Computed values

* Ba2InNi2 (R-3m, No. 166): r²SCAN+rVV10 Bader volume averaged over Ba sites 47.1 Å^3, Bader volume averaged over Ni sites 19.2 Å^3, Bader volume averaged over In sites 24.5 Å^3
* Ru3Ta5 (Cmmm, No. 65): r2SCAN Bader volume averaged over Ta sites 14.7 Å^3, Bader volume averaged over Ru sites 18.6 Å^3